## substrate-free ZrO<sub>2</sub> film with a thickness of 8 cation layers, cut parallel to the (101) plane of the polar Pca21 crystal, polar axis c, with 3 × (O replaced by NH) on each face per 37 Å² cell, faces named by its polarization as cut
r2SCAN+rVV10 results
remark: not checked against measurements; the film left that phase as it relaxed, and what it became depends on the search
average M–(μ_3-NH) bond length at the P+ surface: 2.26 Å
average Bader charge q<sub>B</sub> of NH bridging 3 cations on the positively polarised face: -1.21 e
average M–(μ_2-NH<sub>2</sub>) bond length at the P+ surface: 2.43 Å
average Bader charge q<sub>B</sub> of NH<sub>2</sub> bridging 2 cations on the positively polarised face: -0.69 e
average bond length of 3-fold coordinated O at the positive polar surface: 2.13 Å
average Bader charge on O atoms bonded to 3 cations at the positively polarized surface: -1.33 e